Calculated properties

Compound & Space group & Case & Method & Remark & Result \\
\hline
F-terminated m-HfO2(-111) (18.3 F nm⁻²) & - & surface F atom (bonded to 2 Hf; 0.4 Å below the adsorbate-free surface's top heavy atom; one of 2 alike) beside adsorbed atomic O, coverage 0.76 per nm² & HSE06 ΔSCF on r²SCAN+rVV10 geometries & its lab check passed, but had no case like this; the surface is metastable, as it has a lower form; a bond of the surface opens & F 1s BE (vs. E_vac of the adsorbate-free surface, one-point calibration to experiment) 692.13 eV \\
a-InGaO (In:Ga = 1:2) & - & O atom (bonded to 2 In and 1 Ga; 3.54 Å from the defect) at interstitial H (charge -1; as H on metal; nearest metals In at 1.9 Å, In at 2.0 Å, Ga at 3.2 Å, Ga at 3.2 Å and In at 3.5 Å) & r2SCAN & not checked against measurements; a learned potential made the glass; usually not the lowest form at this charge; includes a lasting rearrangement of the glass; without the cell's charged background, about 0.2 eV higher per unit of positive charge; with the core hole its sign may differ & O 1s BE shift (initial state only) vs. mean O BE of the defect-free film -0.20 eV; initial-state O 1s core-level binding energy shift relative to the same atom in the defect-free structure 0.04 eV \\
ZB GaAs & - & nickel at the gallium position (Ni_Ga), neutral, 3 unpaired electrons, 1e20 defects/cm³ & PBEsol (partly with r²SCAN force constants) + T-matrix and Boltzmann transport & the same calculation in r2SCAN missed its lab check; leaves out scattering by the defect's spin or reorientation; from a small supercell, whose images affect the defect strongly; sensitive to a small gap between the defect's levels & drop in κ_lat at room temperature 20 %; increase in thermal resistivity at room temperature 6.9 m K/kW \\
amorphous InGaZnO4 with 6.9 OH/nm² & - & band of the C-C stretch of CH3 bonded to C (mixed with the skeletal bend at SiH2 bonded to N and O; bend of OH bonded to Ga and In; the 4th highest in wavenumber of 4 such; one mode per cell) at the reacting site before the step O-SiH2(NHtBu)* + H2O → O-SiH2(OH)* + tBuNH2 (earlier: SiH2(NHtBu)2 binds at O-H and loses NHtBu as tBuNH2), 1.2 nm² cell & PBEsol & not checked against measurements; one small patch, and a learned potential made the glass; rough, from few k-points & IR band intensity per simulation cell (sum over both field directions parallel to the surface) 9.0 km/mol \\
hexagonal La2O3 & P-3m1 & Sr on La's site, charge -1, atom: O with 3 La at 2.33 to 2.41 Å and 1 Sr at 2.44 Å, 2.4 Å from the defect & r²SCAN ΔSCF & such values missed their lab check & O 1s binding energy shift with respect to the corresponding site in the pristine bulk -0.27 eV; O 1s core-level binding energy shift relative to the average over O sites in the perfect crystal -0.14 eV; O 1s initial-state CLS vs. the equivalent site in defect-free bulk -0.31 eV; screening contribution to the O 1s binding-energy shift with respect to the corresponding site in the pristine crystal 0.04 eV \\
bare TiN(100) & - & reaction WF6 → WF5* + F* (dissociative adsorption), 1.16 nm² cell & rev-vdW-DF2//r²SCAN+rVV10 & not checked against measurements; its electronic state is in doubt & ΔE_ads before reaction (negative if bound) -2.94 eV \\
MoCl5/Ta(110), clean surface & - & coverage 0.81 per nm², intact & r²SCAN+rVV10 & at best metastable, as a reacted form is lower in r2SCAN+rVV10 & deformation energy of the substrate 0.37 eV; distortion energy of the adsorbate, E_dist,ads 3.11 eV; interaction energy between the deformed adsorbate and the deformed surface -12.35 eV; nonlocal vdW term of the adsorption energy -0.92 eV; ΔZPE of adsorption 0.02 eV; highest normal-mode wavenumber of the adsorbate in the harmonic approximation 352 1/cm \\
Al-site-doped AlAs (F-43m) with 3.4×10²⁰ Zn atoms per cm³ (1.56% of that sublattice) & - & periodic array of neutral dopants, at the undoped r2SCAN lattice, no spin-orbit coupling & TASK on r²SCAN geometries & not checked against measurements & shift of the lowest VBM sublevel (doped − undoped) -0.269 eV; spectral weight carried by the lowest component of the split valence band maximum 13 %; energy shift upon doping of the second-lowest component of the split valence band maximum 0.091 eV; spectral weight (SW) of the second lowest of the levels split from the top of the valence band 85 % \\
wurtzite GaN & #186 & iridium at the gallium position (Ir_Ga), charge +1, spin 1/2, about Cs symmetry, nucleus: N with 3 Ga at 1.94 to 1.99 Å and 1 Ir at 1.99 Å, 1.99 Å from the atom with the most spin, mean of 2 alike & r²SCAN on HSE06 geometries & - & ¹⁴N quadrupole coupling constant e²qQ/h 1.11 MHz; net spin within the atom's Voronoi cell 0.119 electrons \\
β-ZrF4(-111) & - & reaction Zr* + 4 F* + 2 Ga(NMe2)3(g) → Zr vacancy + ZrF2(NMe2)2(g) + 2 GaF(NMe2)2(g) at a top Zr atom (originally bonded to 6 F), 1.80 nm² cell & RPBE//r²SCAN+rVV10 & r2SCAN+rVV10 missed its lab check on which materials etch & net reaction energy per atom removed 1.18 eV \\
4H-SiC & #186 & aluminum at the silicon position paired with titanium at the silicon position (Al_Si–Ti_Si), 4H polytype, charge -1, on the Si site with 4 C at 1.89 to 1.90 Å and the Si site with 4 C at 1.88 to 1.89 Å, atom: C with 2 Si at 1.84 Å, 1 Ti at 1.97 Å and 1 Al at 1.98 Å, 2.0 Å from the defect & r2SCAN & - & ground-state q_Bader(C) -2.51 e; Δq_Bader(C) relative to the pristine bulk 0.22 e \\
interstitial Zn in amorphous Ni50Zr50 & - & relaxed from the largest voids, mean over sites & RPBE on r²SCAN geometries & not checked against measurements; a learned potential made the glass & E_sol (ref. bulk Zn) 0.06 eV; solution energy at the easiest hop's saddle against bulk Zn 0.76 eV \\
bare β-Si3N4 (0001) surface & - & surface Si atom (bonded to 3 N, and to C of the adsorbate; 0.2 Å below the adsorbate-free surface's top heavy atom) beside reacted dicobalt hexacarbonyl tert-butylacetylene (split into C12H9Co2O6 (on N and Si) and H (on N)), coverage 0.67 per nm² & r²SCAN+rVV10 & the surface is metastable, as it has a lower form; other products may be lower & shortest Si–N bond length 1.73 angstrom; distance from Si to its farthest bonded N neighbor 1.79 angstrom; d(Si–C_ads) 1.78 angstrom \\
wurtzite Al0.75Sc0.25N with Si on 8.33% of the cation sites and C on 8.33% of the anion sites & - & stress-free, one quasi-random Al32Sc12Si4C4N44 cell, uniform polarization reversal through the layered hexagonal structure & LDA & the same calculation in r2SCAN+rVV10 missed its lab check; real films switch at far lower fields & intrinsic coercive field from the maximum slope of the switching path, forward 14.4 MV/cm; intrinsic coercive field for backward switching, from the steepest slope of the energy path 13.5 MV/cm \\
alpha-Al2O3 & R-3c & S on O's site, charge 0, C2 symmetry & PBEsol at r²SCAN's lattice & - & average S–Al bond length over 2 bonds to the defect S 2.090 angstrom \\
luzonite AlGa3As4 & #215 & rhodium at the aluminum position (Rh_Al), an ordered alloy & r2SCAN & this charge state isn't settled & Bader charge of the Rh atom in charge state 0 -0.08 e; Bader charge of the Rh atom in charge state -1 -0.02 e \\
ZrHfO4 & #7 & oxygen–zirconium divacancy (v_O–v_Zr), on the O site with 1 Hf + 2 Zr neighbours at a mean 2.11 Å, net spin 0 μB at charge -2 and 1 μB at charge -3 & HSE06 & the host also self-traps holes; such energies were too low in their lab check & vertical emission energy for radiative hole capture at charge state -3 3.86 eV \\
non-crystalline In–Ga–Zn oxide with [In]:[Ga]:[Zn] = 3:1:2 & - & Zn atom (bonded to 4 O; 3.14 Å from the defect) at interstitial H (charge +1; as a hydroxyl; nearest metals Zn at 2.3 Å, Zn at 2.5 Å, Zn at 2.8 Å, Ga at 3.1 Å and Zn at 3.1 Å) & HSE06 on r²SCAN geometries & such values missed their lab check; a learned potential made the glass & ⁶⁷Zn quadrupole coupling constant (C_Q) -20.8 MHz \\
reaction Ni(iPr-dad)2* → Ni(iPr-dad)* + iPr-dad* on Ni(111) & - & iPr-dad: 1,4-diisopropyl-1,4-diazabutadiene & rev-vdW-DF2 & the barrier may be far too high, as the path may not begin at the reactant's lowest pose; DFT didn't follow the whole path & d(Ni–N) at the transition state for the bond being cleaved 2.81 angstrom; rigid-slab imaginary frequency at the first-order saddle point, given as a positive number 43 1/cm; q_Bader(ads) at the TS -0.41 e; ZPE correction to E_a,fwd -0.09 eV \\
a-InGaO (In:Ga = 1:1) & - & In atom (bonded to 6 O at 2.05 to 2.44 Å), defect-free, quenched sample 6 & HSE06 on r²SCAN geometries & such values missed their lab check, which had only other elements; a learned potential made the glass & ¹¹⁵In NMR quadrupolar coupling parameter C_Q 352 MHz \\
Si(110) surface with each topmost Si atom bonded to one H atom & - & etch step (*Si)(*SiH)2SiH + Br2(g) → (*SiH)2SiHBr + *SiBr (Br2 breaking the Si-Si back bond), 1.25 nm² cell & r²SCAN+rVV10 & its k-points omit Γ, so the gap may be too wide & computed initial thin-slab band gap including surface states 2.07 eV; computed gap between the highest occupied and lowest unoccupied levels of the thin slab, surface states included, after the step and loss of any gaseous product 2.10 eV \\
α-quartz SiO2(0001) with 9.7 geminal silanols per nm² & - & etch step (*O)2SiF2 + ClF3(g) → (*O)SiF3 + *OClF2 (ClF3 breaking the Si-O back bond), 1.44 nm² cell & RPBE//r²SCAN+rVV10 & not checked against measurements & energy of adsorption before reaction (negative = favourable) -0.12 eV; ΔE_rxn from isolated reactants to product 1.61 eV \\
the reaction SiH2I2* → SiHI2* + H* on Si-terminated MnP-type RhSi(011) (axes b < a < c) precovered with 12.6 Si per nm² & - & 1.58 nm² cell & harmonic transition-state theory on optB88-vdW//rev-vdW-DF2 & the same calculation in rev-vdW-DF2 missed its lab check on clean surfaces' barriers; the search may have missed a lower arrangement of the layer & log10(k_f/s⁻¹) at 200 °C 9.3; log10(k_f/s⁻¹) at 300 °C 9.9; log10(k_f/s⁻¹) at 400 °C 10.3; base-10 logarithm of the per-site reverse rate constant in s⁻¹ at 300 °C and unit coverages 3.3; base-10 logarithm of the reactive sticking coefficient at 300 °C -0.7 \\
yttrium aluminum garnet (Al5Y3O12) & - & rhodium at the yttrium position (Rh_Y) & r²SCAN with HSE06 band edges & such peaks were too low in GaN & emission peak energy for radiative electron capture in charge state 0 1.89 eV \\
reaction RuCp2* → Ru(Cp)* + (Cp)* on Ru(10-15) precovered with 8.9 NH per nm² & - & 1.69 nm² cell & r²SCAN+rVV10//rev-vdW-DF2 & the same calculation in rev-vdW-DF2 missed its lab check on clean surfaces' barriers & intrinsic activation energy of the surface step, from the adsorbed reactant 1.34 eV; E_TS relative to the gas-phase reactant 0.29 eV \\
gas-phase dissociative ionization Nb(tBu)Cl4 + e⁻ → NbCl4⁺ + tBu + 2 e⁻ & - & - & PBE0-D3(BJ)//ωB97X-D3(BJ) & not checked against measurements & E_th (thermochemical, 0 K) 8.87 eV \\
rhombohedral LaAlO3 & R-3c & N on O's site next to a vacancy of La, charge +1, C1 symmetry, atom: the defect's N, with 2 O and 1 La as neighbours & r2SCAN & - & single-atom spring constant k_max along the stiffest direction with all other atoms clamped 36.9 eV/Å²; intermediate principal value of the onsite force-constant tensor Φ_ii (all other atoms clamped) 23.1 eV/Å²; on-site IFC (softest axis, other atoms fixed) 3.69 eV/Å² \\
gaseous SiOI2 & - & name: diiodooxosilicon & binary-encounter-Bethe (BEB) theory on G0W0 levels//ωB97X-D3(BJ) & not checked against measurements & electron energy at the ionization cross section maximum 63 eV \\
gas-phase reaction Ru(cymene)(tmm) + CH3 → Ru(cyclo[C(CH(CH2)(CH3))CHCHC(CH3)CHCH])(tmm) + CH4 & - & cymene: p-cymene, tmm: trimethylenemethane & ωB97M-V//ωB97X-D3(BJ) & this method missed its lab check on activation energies & ΔH‡(298 K) relative to separated reactants on the doublet surface 53.6 kJ/mol \\
clean Pd(111) & - & ordered monolayer of the phosphonic acid C6H7O3P (R-PO(OH)2 → RPO3H* + ½ H2, R = phenyl), 4.36 molecules per nm², 2 per cell & rev-vdW-DF2 & this kind of calculation missed its lab check; r2SCAN+rVV10's magnetism here may be an artefact; without spin, though the layer may be magnetic & film thickness from the topmost atom of the uncoated substrate to the topmost atom of the monolayer, ignoring hydrogen 7.3 angstrom \\
non-crystalline In–Ga–Zn oxide with [In]:[Ga]:[Zn] = 2:1:3 & - & O atom (of those within 4 Å) whose 1s level changes most at an O vacancy (charge +2) & r²SCAN ΔSCF & not checked against measurements; a learned potential made the glass; without the cell's charged background, about 0.2 eV higher per unit of positive charge; some sites include a lasting rearrangement of the glass & O 1s XPS binding-energy shift from the element's mean in the defect-free film (30-site average) 0.34 eV; O 1s chemical shift with respect to the average O 1s binding energy in the defect-free film, lowest of 30 sites -0.58 eV; O 1s core-level shift (CLS) from the mean O 1s BE of the defect-free film, maximum across 30 sites 1.17 eV; O 1s core-level binding energy shift relative to the O average in the defect-free film, averaged over the 3 sites bonded to 3 In and 1 Zn 0.25 eV; mean shift in O 1s core-electron binding energy (ΔCEBE) across the 5 sites whose first coordination shell is 1 In, 1 Ga and 2 Zn, measured from the O average in the defect-free film 0.58 eV; O 1s core-level binding energy shift relative to the O average in the defect-free film, averaged over the 7 sites bonded to 1 In and 3 Zn 0.17 eV \\
a (001) superlattice of perovskite BaTiO3 and BaZrO3 & - & 2 and 2 cation planes in turn, stress-free, space group Pnc2 & r²SCAN+rVV10 & not checked against measurements & average bond length at the Ba sites 2.903 angstrom; minimum bond length around Ba 2.763 angstrom; Ba effective coordination number 11.8; Δr_max(Ba) from the ideal site 0.18 angstrom; average bond length at the Ti sites 1.908 angstrom; minimum bond length around Ti 1.840 angstrom \\